Simulation summary

| Formula | Space group | System | Theory | Remark | Substitutional energy [eV] |
|---|---|---|---|---|---|
| CuBi | - | Ge substitutional on Bi (11-fold site) in a sheet, substituted fraction x = 1/16 | optB88-vdW | doubtful: it includes the strain energy of another functional's geometry | 0.3 |
| Ca₂AgZn₃Sn₄ | C222, orthorhombic | Ga substitutional on Sn (site 2 of 3), substituted fraction x = 1/12 | DFT-PBEsol | - | -0.2 |
| InSeS | P2₁/c, monoclinic | Hg substitutional on In, substituted fraction x = 1/8 | optB88-vdW | doubtful: it includes the strain energy of another functional's geometry | 1.6 |
| chalcopyrite AgGaS2 | I-42d | Mo substituting for Ga, 1 in 10 | DFT-r2SCAN | - | 2.1 |
| γ-germanium nitride | - | Ti substitutional on Ge (6-fold site), substituted fraction x = 1/24 | DFT-HSE06 | doubtful: it includes the strain energy of another functional's geometry | -3.0 |
| cubic palladium diselenide | - | Sb substitutional on Pd, substituted fraction x = 1/8 | PET-OMAD-S (machine-learned potential) | - | 1.2 |
| CdCN₂ (cadmium cyanamide) | R-3m, rhombohedral | Zr substitutional on Cd, substituted fraction x = 1/8 | DFT-PBEsol | - | -1.5 |
| Cd7ZnS5Se3 | P3m1 | P substituting for Se (site 1 of 3), 1 in 9 | PET-OMAD-S (machine-learned potential) | - | 1.7 |
| CaYSc2Se4 | P2/m | Pb substituting for Ca, 1 in 4 | vdW-DF3-opt1 | doubtful: it includes the strain energy of another functional's geometry | 3.9 |
| CaFePN | P4/nmm | Cd substituting for Ca, 1 in 8 | PET-OMat-S (machine-learned potential) | - | 3.8 |
| ordered PbSe₀.₂₅Te₀.₇₅ | Pm, monoclinic | Sn substitutional on Pb (site 3 of 4), substituted fraction x = 1/16 | r²SCAN+SOC | - | 0.3 |
| skippenite (Bi₂Se₂Te) | R-3m, rhombohedral | Li substitutional on Bi, substituted fraction x = 1/14 | r²SCAN+D3(BJ) | - | 0.0 |
| B-vanadium pentoxide | C2/c, monoclinic | Pb substitutional on vanadium, substituted fraction x = 1/8 | DFT-HSE06 | doubtful: it includes the strain energy of another functional's geometry | 8.3 |
| Sr₂MgRh₄Ge₃ | C222, orthorhombic | Al substitutional on Ge (4-fold site), substituted fraction x = 1/9 | DFT-PBEsol | - | 0.1 |
| MgZr₁₂Al₃ | P4/mmm, tetragonal | Sn substitutional on Al (site 1 of 2), substituted fraction x = 1/6 | DFT-PBEsol | - | -0.4 |
| Ag2In2Se3Te | C2 | Br substituting for Te, 1 in 4 | r²SCAN+rVV10 | - | 0.2 |
| CaZnHf₂N₄ | Cmcm, orthorhombic | In substitutional on Zn, substituted fraction x = 1/4 | DFT-PBEsol | - | 2.4 |
| ordered Sr₀.₁₂₅Ca₀.₈₇₅ | Fm-3m, cubic | La substitutional on Sr, substituted fraction x = 1/4 | DFT-PBEsol | - | 0.3 |
| Ti₃AuC | Cmcm, orthorhombic | Si substitutional on C, substituted fraction x = 1/6 | DFT-PBEsol | - | 2.7 |
| alpha-quartz GeO2 | P3121 | W substituting for Ge, 1 in 9 | DFT-HSE06 | - | 1.8 |
| Nb3Mo3PtAl | R3 | Pb substituting for Al, 1 in 4 | DFT-r2SCAN | - | 1.8 |
| Ga₇Te₁₀ | R32, rhombohedral | Ag substitutional on Te (site 2 of 5), substituted fraction x = 1/20 | DFT (LDA) | doubtful: it includes the strain energy of another functional's geometry | 1.8 |
| Ti4Si2CN | P-3m1 | Al substituting for Si, 1 in 8 | MACE-MPA-0 (machine-learned potential) | - | 0.3 |
| ordered Cd₀.₂₅Hg₀.₇₅S₀.₂₅Te₀.₇₅ | Amm2, orthorhombic | In substitutional on Cd, substituted fraction x = 1/4 | SG4 | doubtful: it includes the strain energy of another functional's geometry | 0.5 |